First-principles data

Te-doped t-HfO2 (P42/nmc, 12.5% Te on cation sites), stress-free, one quasi-random Hf28Te4O64 cell
functional: r2SCAN+rVV10
remark: the tetragonal cell is distorted, and is tetragonal only on average
mean Born dynamical charge of Te: 5.12 e
mean Born dynamical charge of Hf: 5.25 e
mean Born dynamical charge of O: -2.62 e